## amorphous In-Ga oxide (In:Ga = 1:5), Ga atom (bonded to 5 O at 1.85 to 2.08 Å), defect-free, quenched sample 2
HSE06 on r²SCAN geometries results
remark: such values missed their lab check; a learned potential made the glass
C_Q(⁷¹Ga): -12.9 MHz

## the transition state for diffusion of N into the Mo(110) surface, the most weakly bound atom of an adsorbed layer of 10.7 N atoms/nm² (6 per cell), with the others left on the surface, between its most stable site up to 2.15 Å deep and that 2.15 to 4.3 Å deep
rev-vdW-DF2 results
N z-coordinate relative to the top atoms of the clean slab (positive towards vacuum): -2.62 angstrom
distance between N and the closest Mo atom: 1.95 angstrom
distance d_N–N to the nearest neighbouring N of the overlayer: 4.18 angstrom
q_Bader(N): -1.34 e

## a-SiO2 (4.1 OH/nm²), band of the O-H stretch of OH bonded to Si (one mode per cell) at the reacting site before the step O-H* + SiMe3(OEt) → O-SiMe3* + EtOH, supercell cross-section 1.5 nm²
r²SCAN+rVV10 results
remark: one small patch, and a learned potential made the glass
mean bond distance of the stretching bonds: 0.960 angstrom
bond-parallel Cartesian force constant k∥ between the two bonded atoms: 50.4 eV/Å²

## Si cluster model SiH2(OH)-SiH2SiH3 undergoing Si-Si oxidation by aqueous peroxyacetic acid, 3 additional explicit water molecules, 1 M etchant, stepwise oxidation
r²SCAN-D4/SMD//B3LYP-D4 results
remark: this method missed its lab check; the change with temperature is unreliable
log10 of the reaction rate per bond in 1/s from the Eyring equation at 80 °C with 1 M etchant: 2.3

## an isolated pair of neutral Ne and Kr atoms, lowest electronic state found, relative to the separate atoms
scalar-relativistic ωB97M-V results
remark: the same calculation in r2SCAN missed its lab check on noble gases' repulsion below 80 eV
pair potential V(r) at r = 0.45 Å: 1010.3 eV
pair potential V(r) at r = 0.5 Å: 756.6 eV
pair potential V(r) at r = 0.6 Å: 446.2 eV
pair potential V(r) at r = 0.7 Å: 265.0 eV
pair potential V(r) at r = 0.8 Å: 159.2 eV
pair potential V(r) at r = 0.9 Å: 99.20 eV

## the gas-phase protolysis Ti(CH3)Cl3 + HCl → TiCl4 + CH4
ωB97X-D3(BJ) results
reaction entropy ΔSr (298 K, 1 bar): -22.5 J/(mol K)
change in zero-point energy on reaction: 11.9 kJ mol⁻¹

## a single W adatom on Ru(0001) with Mn in a quarter of its top layer
DFT (PBEsol) results
remark: the added element's arrangement is assumed
closest Ru separation at the diffusion saddle point (lowest-barrier hop): 2.27 angstrom
perpendicular height at the transition state for the most favourable hop, referenced to the clean surface's highest atom: 1.70 angstrom
Bader charge in the transition state (TS) of the easiest hop: 0.34 e
Hirshfeld spin moment (absolute value) of the diffusing adatom at the top of the lowest hopping barrier: 0.25 μ_B

## orthorhombic ZrSi2 (space group Cmcm), (011) surface, outer planes as cut: Zr/Si/Si/Zr at depths of 0.0/0.2/0.6/0.8 Å, axes: 3.7 × 14.8 × 3.7 Å
r²SCAN+rVV10//rev-vdW-DF2 results
remark: not checked against measurements
E_vac − EF: 3.74 eV
lab value: ZrSi2 (Cmcm): work function 3.8 eV (298 K)

## vacuum-separated Hf0.5Zr0.5O2 (010) slab containing 6 cation layers and constructed from the monoclinic structure (space group P21/c), alternating Hf/Zr layers, 1 substitution(s) of 2 F for one O per 27 Å² cell on each side
one-shot HSE06 on r²SCAN+rVV10 orbitals and geometries results
remark: not checked against measurements; the k-mesh can miss a band edge
ionization energy (IE) on the side with the higher vacuum energy: 9.10 eV
E_vac − E_VBM at the surface with the lower E_vac: 8.83 eV
higher-vacuum-level-side electron affinity: 3.41 eV
χ (surface with lower E_vac): 3.14 eV
calculated bandgap (counting any surface states): 5.69 eV

## SeO + Br⁻ channel of DEA to gaseous SeOBr
B2GP-PLYP-D3(BJ)//ωB97X-D3(BJ) results
remark: not checked against measurements
0 K thermochemical threshold energy: -1.55 eV

## model 3 of the SiO2/Si(001) interface, Si dangling bond (backed by three Si, a centre of the Pb family) near the interface, 0.9 Å from interface 1 into Si, Fermi energy at the Si VBM, chemical potential from H2 molecules
hybrid DFT (HSE06) results
remark: one site in one model; not checked against measurements
ΔEf (q = +1) from the H-terminated site: 1.18 eV
ΔEf (q = 0) from the H-terminated site: 1.17 eV
ΔEf (q = -1) from the H-terminated site: 2.02 eV

## gaseous NI3, name: nitrogen triiodide
ωB97M-V//ωB97X-D3(BJ) results
vertical ionization energy: 8.72 eV

## Pt in place of one Si atom in the top plane of the Ru/Si-terminated CsCl-type RuSi(110) surface
r²SCAN+rVV10 on rescaled rev-vdW-DF2 geometries results
remark: the same calculation in rev-vdW-DF2 missed its lab check on pure metals
substitutional formation energy E_form (Pt supplied by solid platinum, Si removed to solid silicon): 1.59 eV
impurity segregation energy, E(this site) − E(same site type 4.2 Å deep): -1.19 eV

## diamond cubic Si (space group Fd-3m), Be_Si
r²SCAN with HSE06 band edges results
remark: may be too deep; only probably shallow
(-/0) defect level above the top of the valence band: 0.20 eV
(-/0) defect level below the bottom of the conduction band: 0.94 eV
lab value: Si (Fd-3m): defect level above the valence band 0.42 eV (for Be, acceptor), defect level above the valence band 0.1915 eV (single crystal, for Be, acceptor)

## hexagonal TiB2 (space group P6/mmm), neutral V_Ti
PBEsol on r²SCAN geometries results
remark: not checked against measurements; may not be converged with the cell's size
formation energy referenced to bulk Ti: 5.60 eV

## free-standing (100) film of 7 cation layers cut from body-centred tetragonal (P42/mnm) AlN, hkl relative to a 5.3 Å × 5.3 Å × 3.1 Å cell, unpassivated
r²SCAN+rVV10 results
remark: not checked against measurements
γ_surf (mean of both faces): 1.94 J/m^2
energy referenced to the bulk hexagonal wurtzite (P63mc) crystal: 353.8 meV per cation
energy of the crystal that it was cut from relative to the bulk wurtzite (P63mc) phase: 71.5 meV per cation
abs(E_vac(top face) − E_vac(bottom face)): 0.00 eV

## gaseous TaCl2Br2⁻, triplet, anion of: dibromodichlorotantalum
ωB97M-V//ωB97X-D3(BJ) results
remark: the singlet is spin-contaminated, so the true gap is probably about twice this
S–T gap E_singlet − E_triplet (without ZPVE): 0.26 eV

## SiH3Br adsorbed on Si-terminated Mo5Si3(110)
optB88-vdW//rev-vdW-DF2 results
remark: the same calculation in rev-vdW-DF2 missed its lab check
binding energy to the surface (negative if bound): -1.24 eV
formation energy relative to SiH4(g), HBr(g) and H2(g): -2.00 eV

## one Rh atom on free-standing nanoporous graphene with a F-terminated one-ring pore (6 C atoms removed, 6 rim atoms each bonded to one F), at the saddle point for penetration through the sheet
r²SCAN+rVV10 results
vertical distance from the sheet midplane: 1.19 angstrom
q_Bader(Rh): 0.59 e
Hirshfeld moment on Rh: 0.79 μ_B
M_tot: 1 μ_B
nearest-neighbour Rh–C distance: 1.97 angstrom
nearest-neighbour Rh–F distance: 2.06 angstrom

## amorphous Ga-Zn oxide (Ga:Zn = 1:5), Ga atom (neighbours O at 1.83, 1.85 and 1.87 Å; nearest metal Zn at 2.68 Å; 1.53 Å from the defect) with the most spin in its sphere at an O vacancy (charge +1; the missing O was bonded to 1 Ga and 3 Zn; nearest metals Ga at 1.5 Å, Zn at 1.9 Å, Zn at 2.2 Å, Zn at 2.3 Å and Zn at 3.4 Å)
DFT (r2SCAN) results
remark: not checked against measurements; a learned potential made the glass; this method's Ga and In couplings were 30 to 70% too small in two measured radicals; the isotropic part lacks core polarization; this form is never the stable one in HSE06
⁶⁹Ga isotropic hyperfine coupling constant: 1025 MHz
smallest-magnitude principal value of the ⁶⁹Ga hyperfine tensor: 957 MHz
principal value of A(⁶⁹Ga) with the second-largest magnitude: 961 MHz
⁶⁹Ga hyperfine tensor eigenvalue of greatest magnitude: 1158 MHz

## neutral Na atom interacting with a neutral As atom in vacuum, energies in the center-of-mass system, classical scattering by the repulsive branch of the lowest state identified
scalar-relativistic r²SCAN results
remark: not checked against measurements
σm at 100 eV: 2.90 Å²
σm at 300 eV: 1.72 Å²
σm at 1000 eV: 0.837 Å²
σm at 3000 eV: 0.381 Å²

## beta-Si3N4 (space group P63/m), interstitial Ir, in its lowest form at each charge
DD-r²SCAN results
remark: the supercell may bias an open shell's anisotropy; not checked against measurements
lowest eigenvalue of the elastic dipole tensor in charge state +1, with the Fermi level at the VBM (positive for lattice expansion): 5.6 eV
intermediate principal double-force moment of the defect (elastic dipole, positive = expansive), charge +1, Fermi level at the top of the valence band: 5.6 eV
largest elastic dipole eigenvalue at charge +1, Fermi energy at the valence-band maximum (positive if the lattice expands): 5.8 eV

## SiI3N(CH3)2 on the silicon-terminated (021) surface of C49-phase TiSi2 (lattice parameters a < c < b)
rev-vdW-DF2 results
remark: this method missed its lab check; some starts fell apart, so it may be short-lived
binding energy to the surface (negative if bound): -0.91 eV
formation energy w.r.t. CH4(g), NH3(g), SiH4(g), HI(g) and H2(g): -1.57 eV

## a-SiN:H ([H] = 20 at.%, cell composition Si44N62H26), reaction Si-H + CH3OH → Si-OCH3 + H2 of one molecule with one Si-H bond, one site selected for low final-state energy, d(Si–H) = 1.49 Å, attacked Si with 1 H and 3 N neighbors, leaving H with 1 Si
r²SCAN+rVV10 results
remark: barely checked against measurements; the glass is a bond-switching model; probably about 0.2 eV too low, to judge by coupled cluster on molecules
TS energy (relative to the isolated molecule and bare glass): 1.36 eV
Ea (from the molecule's lowest state next to the bond): 2.10 eV

## rhenium atom replacing molybdenum in a free-standing 2H-MoTe2 monolayer
rev-vdW-DF2 results
remark: not checked against measurements
formation enthalpy of the neutral defect with respect to hcp Re and bcc Mo: 1.50 eV

## aqueous cleavage of the Si-O bond of Si(OH)-O at a corner of the cube Si8O12, whose other corners bear H (a cluster model of SiO2) by water, microsolvated by 3 additional waters, in pure water, associative channel
PBE0-D3(BJ)/SMD//B3LYP-D4 results
remark: this method missed its lab check
Gibbs energy of activation at 25 °C taken as the largest increase from the reactants or any preceding minimum: 97.4 kJ mol⁻¹
per-bond log10 TST rate (rate in s⁻¹) in water alone at T = 25 °C: -4.3

## polar dissociation of an isolated BH2F molecule to BHF⁺ and H⁻ by electron impact
CCSD(T)//ωB97X-D3(BJ) results
remark: not checked against measurements
0 K thermochemical threshold energy: 11.64 eV

## wz-GaN with a cation-site In concentration of 16.7%, (0001) epitaxial film, -1% biaxial strain, alloy modeled by one Ga40In8N48 SQS
r²SCAN+rVV10 results
remark: not checked against measurements
square of the thickness-mode electromechanical coupling factor kt: 1.6 %

## a Si dangling bond (backed by three C) near the interface of SiO2 on the polar faces of 4H-SiC (model 3), 0.6 Å into the 4H-SiC from interface 1, the Si face, (0001), of 4H-SiC against SiO2, total charge 0, reaction: Si-H → bare Si + H in a nearby bond
DFT (r2SCAN) results
remark: one path at one site in one model; the bonds that change differ from those named; only H's modes are counted; the same calculation in HSE06 missed its lab check
vibrational zero-point term in the forward activation barrier for ¹H: -0.003 eV
ZPE correction to the forward barrier (D): -0.002 eV
ΔE_ZPE,rev (H): -0.045 eV
zero-point vibrational energy correction to the reverse activation barrier, deuterium isotope: -0.032 eV
ΔE_ZPE (reaction, H): 0.042 eV
zero-point energy correction to the reaction energy, with deuterium: 0.030 eV

## hydrogenated amorphous silicon carbonitride (a-SiCN:H, 39 at.% H, Si36N22C28H54 cell), reaction Si-N + HCl → Si-Cl + H-N of one molecule with one Si-N bond, N bound to 3 Si is displaced from Si with 3 N and 1 C ligands, at a single representative 1.77 Å bond forming Si–N–Si angles of 118° and 122°
PBE0-D3(BJ) on r²SCAN+rVV10 geometries results
remark: the same calculation in r2SCAN+rVV10 missed its lab check on reaction energies; the glass is a bond-switching model
energy of the product minus that of the free molecule plus the empty glass: -0.86 eV

## reaction Al(N(CH3)2)(CH3)2* → Al(N(CH3)2)(CH3)* + CH3* on Al-terminated γ-TiAl(110)
r²SCAN+rVV10//rev-vdW-DF2 results
remark: the same calculation in rev-vdW-DF2 missed its lab check; no saddle was found on the path; the slab's lower magnetic state isn't used; the top lies below the separated reactants or products
forward barrier on the proposed reaction coordinate, measured from the adsorbed reactant: -0.04 eV
energy of the highest point on the proposed path relative to the gas-phase reactant: -2.03 eV

## amorphous InGaZnO4 quenched at 270 K/ps, O atom (bonded to 1 In, 1 Ga and 1 Zn at 1.86 to 2.06 Å), melt-quench model no. 2, without defects
r²SCAN with semicore states results
remark: such values missed their lab check; a learned potential made the glass
NQCC C_Q for ¹⁷O: 3.82 MHz